DFT results

r²SCAN gives Mg2Pd8Sn (C2/m) a ρλ along the worst axis of 21.7 ×10⁻¹⁶ Ω m².